Calculated properties

| Formula | Space group | System | Functional | Remark | E_b(solute–vacancy), with E_b > 0 for attraction [eV] |
|---|---|---|---|---|---|
| MoC | P-6m2 | Bi migration by the vacancy mechanism, on C's site, paired with a vacancy of C | PBEsol on r2SCAN geometries | not checked against measurements | 0.40 |
| WC | P-6m2 | Fe migration by the vacancy mechanism, on C's site, paired with a vacancy of C | optB86b-vdW on r2SCAN geometries | not checked against measurements | 1.61 |
| Ti2N | P42/mnm | vacancy-mediated migration of Re, substituting for Ti, as a complex with a vacant Ti site | RPBE on r2SCAN geometries | not checked against measurements | 0.34 |
| VN | P-6m2 | Sn migration by the vacancy mechanism, on N's site, paired with a vacancy of N | PBEsol on r2SCAN geometries | not checked against measurements; a structure wasn't relaxed in its final electronic state | 0.75 |
| TaB2 | P6/mmm | vacancy-mediated migration of Si, substituting for Ta, as a complex with a vacant Ta site | RPBE on r2SCAN geometries | not checked against measurements; the host rearranges differently round the pair and the lone vacancy | 0.57 |
| HfC | Fm-3m | vacancy-mediated migration of Pd, substituting for Hf, as a complex with a vacant Hf site | RPBE on r2SCAN geometries | not checked against measurements | 2.21 |
| MoSi2 | I4/mmm | vacancy-mediated migration of Os, substituting for Mo, as a complex with a vacant Mo site | optB86b-vdW on r2SCAN geometries | not checked against measurements; may not be converged with the cell's size | 0.25 |
| ZrC | Fm-3m | Si migration by the vacancy mechanism, on C's site, paired with a vacancy of C | optB86b-vdW on r2SCAN geometries | not checked against measurements | 0.12 |
| Ru2Al3 | I4/mmm | vacancy-mediated migration of Li, substituting for Ru, as a complex with a vacant Ru site | RPBE on r2SCAN geometries | not checked against measurements | 0.38 |